Simulation summary

(010)-oriented BaNCSCl surface in P2_1/m, No. 11, 6.9 Å film | RPBE | EA: 1.52 eV
RbAu4In2 in I4/mcm, No. 140, neutral indium-site vacancy, 28-atom cell, from the pure elements | PBE+D4 (remark: doubtful: it includes the strain energy of another functional's geometry) | energy of formation: 1.66 eV
Mn3Ir, slab cut parallel to the (0001) plane, about 8 Å thick, with Mg for the outermost Mn | PW91 | DOS near EF (about ±0.2 eV): 0.908 states/eV per atom
ordered Zn0.75Cd0.25Cl2 in R-3m, No. 166 | r²SCAN+D3(BJ) (remark: doubtful) | directionally averaged hole effective mass (harmonic mean): 1.438 m_0
wurtzite-derived MgGeN2 | DFT-PBE | V/N: 12.1 Å^3/atom
(10-11)-oriented SiC2 surface in P-3m1, No. 164, 11.9 Å film | PET-OMat-S (machine-learned potential) | E_surf: 2.16 J m-2
CaF2-type PtAl2 | DFT (r2SCAN) | lattice constant a: 5.901 Å; vs experiment: a = 5.922 Å (cubic)
BiInSe3 in R3m, sheet, 1 layer | MACE-MPA-0+D3(BJ) (machine-learned potential) | cleavage energy Ecl: 0.37 J m-2
tetragonal Fe2As | DFT (LDA) | net spin moment: 1.08 Bohr magnetons per atom
ZrTiS3Se in P3m1, Sb substituting for Zr, 1 in 4 | PET-OMat-S+D3(BJ) (machine-learned potential) | substitutional energy: 4.57 eV
GaIn2PAs2 in I-4m2, (100) surface, 8.4 Å film | DFT-PBE | EA: 4.06 eV
ScInGa2Al4O12 in Pm, No. 6 | MACE-MPA-0 (machine-learned potential) | V/N: 10.9 Å^3/atom
HfNbO4 in P-4m2, neutral Nb vacancy, 24-atom cell, from the pure elements | DFT (LDA) (remark: doubtful: it includes the strain energy of another functional's geometry) | energy of formation: 3.10 eV
ordered Si0.75Ge0.25O2 in C2, No. 5 | DFT-PBEsol (remark: doubtful: it includes the strain energy of another functional's geometry) | ΔE_mix vs. P41212 SiO2 and P41212 GeO2: 6.580 meV per atom
(11-20)-oriented In3NP2 surface in P3m1, No. 156, 7.9 Å film | DFT (r2SCAN) | EA: 4.45 eV
(0001)-oriented Ni3S2 surface in R32, No. 155, 9.3 Å film | DFT (r2SCAN) | vacuum work function: 5.34 eV
Pb2SnS3 in P-3m1, No. 164, neutral tin-on-sulfur antisite defect (next to 6 Pb), 24-atom cell, from the pure elements | SevenNet-0 (machine-learned potential) | energy of formation: 1.95 eV
chalcopyrite ZnSiAs2 | DFT-PBE | Voigt–Reuss–Hill shear modulus: 42.30 GPa | E_Hill: 104.9 GPa | elastic constant C11: 107.4 GPa | elastic constant C12: 46.02 GPa | elastic constant C13: 48.89 GPa | elastic constant C33: 104.4 GPa
ZrHO in F-43m, No. 216 | TPSS (remark: doubtful: it includes the strain energy of another functional's geometry) | ΔE_mix vs. Fm-3m ZrH2 and Fm-3m ZrO2: 220.0 meV per atom
CaZrGa2Pb2 in Amm2, (010) surface, 8.7 Å film | DFT-PBE | mean nearest-neighbour distance: 2.899 Å | vertical distance between the film's topmost and bottommost nuclei: 7.905 Å | minimum atomic pair distance r_min: 2.637 Å
HfNbCN in R3m | DFT-PBE | DOS near EF (about ±0.4 eV): 0.310 states/eV per atom
NbBi in I41md, (110) surface, 5.5 Å film | hybrid DFT (HSE06) | vacuum work function: 4.40 eV
(010)-oriented Cd2HgSTe2 surface in Imm2, No. 44, 4.5 Å film | WC | ionization potential: 5.25 eV
wurtzite AlN in P63mc, (11-20) surface, 4.7 Å film | HSE06@PBE | computed minimum direct band gap: 3.294 eV; vs experiment: bulk AlN (2H, P63mc): band gap = 6.2 eV (300 K)